Simulation summary

| formula | case | functional | mean formation energy per adsorbate at 10.1 per nm², referenced to CH$_4$(g), NH$_3$(g) and H$_2$(g) [eV] | mean formation energy per adsorbate at 11.8 per nm², referenced to CH$_4$(g), NH$_3$(g) and H$_2$(g) [eV] | mean formation energy per adsorbate at 13.4 per nm², referenced to CH$_4$(g), NH$_3$(g) and H$_2$(g) [eV] |
|---|---|---|---|---|---|
| CN on Ir(100) | surface cell area 1.19 nm² | r²SCAN+rVV10//rev-vdW-DF2 | 2.64 | 2.97 | 3.24 |